Calculated properties

Formula	Space group	Case	Theory	Remark	Result
tetragonal W3B2	I4_1/amd	spin-orbit: if heavy	Eliashberg theory (on r2SCAN's linear response, with PBEsol's spin-orbit correction)	-	clean-limit coherence length (r2SCAN, with any SOC correction) 46 nm; relative spread of the superconducting gap over the Fermi surface (r2SCAN, with any SOC correction) 15 %; λ⟨ω²⟩ (r2SCAN, with any SOC correction) 663 meV²
orthorhombic Ti2TaSn	Cmcm	-	Eliashberg theory (on r2SCAN's linear response, with PBEsol's spin-orbit correction)	-	clean-limit coherence length (r2SCAN, with any SOC correction) 202 nm; λ⟨ω²⟩ 236 meV²; α²F-weighted log-average phonon energy from r2SCAN, including any correction for SOC 18.4 meV
hexagonal Hf2TaB6	P6/mmm	spin-orbit: if heavy	Eliashberg theory (on r2SCAN's linear response, with PBEsol's spin-orbit correction)	-	clean-limit coherence length (r2SCAN, with any SOC correction) 5961 nm; λ⟨ω²⟩ (r2SCAN, with any SOC correction) 1032 meV²
monoclinic Na2Tl4Pb3	C2/m	-	Eliashberg theory (on r2SCAN's linear response, with PBEsol's spin-orbit correction)	relaxed again into space group C2/m	clean-limit coherence length (r2SCAN, with any SOC correction) 107 nm; λ⟨ω²⟩ 29.8 meV²; α²F-weighted log-average phonon energy from r2SCAN, including any correction for SOC 4.2 meV
rhombohedral Sc2SbS	R-3m	spin-orbit: if heavy	Eliashberg theory (on r2SCAN's linear response, with PBEsol's spin-orbit correction)	-	clean-limit coherence length (r2SCAN, with any SOC correction) 616 nm; λ⟨ω²⟩ (r2SCAN, with any SOC correction) 216 meV²
trigonal HgSbP	P3m1	-	Eliashberg theory (on r2SCAN's linear response, with PBEsol's spin-orbit correction)	-	clean-limit coherence length (r2SCAN, with any SOC correction) 163 nm; λ⟨ω²⟩ (r2SCAN, with any SOC correction) 157 meV²; α²F-weighted log-average phonon energy from r2SCAN, including any correction for SOC 6.7 meV
Ta5Se2	I4/mmm	-	Eliashberg theory (on r2SCAN's linear response, with PBEsol's spin-orbit correction)	-	clean-limit coherence length (r2SCAN, with any SOC correction) 55 nm; λ⟨ω²⟩ (r2SCAN, with any SOC correction) 156 meV²; α²F-weighted log-average phonon energy from r2SCAN, including any correction for SOC 11.8 meV
orthorhombic Hf2ZnN	Cmcm	-	Eliashberg theory (on r2SCAN's linear response, with PBEsol's spin-orbit correction)	-	clean-limit coherence length (r2SCAN, with any SOC correction) 140 nm; λ⟨ω²⟩ (r2SCAN, with any SOC correction) 442 meV²; logarithmically averaged phonon energy ħω_log 14.5 meV